| compound | space group | case | functional | relative change in the (0001) interplanar spacing [%] |
|---|---|---|---|---|
| Al$_{4}$Ti$_{8}$CN$_{3}$ | No. 164 | (0001) biaxial strain, ε = +1% | r2SCAN | -0.597 |